First-principles data

When ordered Mg0.5Hg0.5Se0.5Te0.5 in P3m1 is calculated with r2SCAN, the cell length a is 4.475 Å and the unit-cell parameter c is 7.249 Å.
When In3 P2 Sb1 in I-4m2 is calculated with PBE, the cell length a is 4.376 Å, the unit-cell parameter c is 18.48 Å, the crystal density is 4.957 g/cm^3, the mean nearest-neighbour distance is 2.646 Å and the minimum interatomic distance is 2.613 Å.
We ran PBEsol on Mg substituting for Al in ScAlO3 in R32 (12.5% Mg) and found that its cell length a is 5.093 Å, its unit-cell parameter c is 13.60 Å, its mean dopant–neighbour distance over the 6 closest atoms is 2.091 Å and its relative variation of the volume per atom is 1.232 %.
We ran PBE on Co1 Mg1 O2 in Pmn2_1 (remark: not the ground state) and found that its cell length a is 3.281 Å, its cell length b is 5.665 Å and its unit-cell parameter c is 5.192 Å.